We ran DD-RSH-CAM on Ba on Al's site in InAlP2 (space group P-4m2) (remark: a further charge may be stable; this method missed its lab check) and found that its lowest stable net charge is -1 e. We ran r2SCAN with HSE06 band edges on tantalum at an interstitial site in hexagonal lanthanum(III) oxide (remark: a lower state may be missing) and found that its lowest stable net charge is -1 e. We ran HSE06 on argon at an interstitial site in normal spinel magnesium aluminum oxide (remark: a lower state may be missing; the carriers may be the host's own; a further charge may be stable; this method missed its lab check) and found that its lowest stable net charge is 0.00 e. We ran r2SCAN+rVV10 with HSE06 band edges on Rh on Cd's site in wurtzite CdS (space group P63mc) and found that its lowest stable net charge is 0.00 e.